First-principles data

Calculations on interstitial Si in MgZnSe2 in P-4m2 (an ordered alloy) with r²SCAN+rVV10 (remark: the guest may have taken a host atom's site) yield a distance from the Si atom to its nearest neighbour, Se (charge +4) of 2.29 Å.
With DFT-HSE06, we obtain for a substitutional Si impurity at the Se site in ordered Mg0.125Zn0.875Se in F-43m, cubic (site 16e of an ordered alloy, 4 Zn neighbours, ⟨d⟩ = 2.47 Å) a distance from the Si atom to its nearest neighbour, Se (charge +4) of 2.41 Å, a displacement of the Si atom from the lattice site (charge +4) of 2.08 Å, a distance from the Si atom to its nearest neighbour, Zn (charge +2) of 2.32 Å, a displacement of the Si atom from the lattice site (charge +2) of 1.52 Å, a distance from the Si atom to its nearest neighbour, Zn (charge 0) of 2.35 Å and a displacement of the Si atom from the lattice site (charge 0) of 0.11 Å.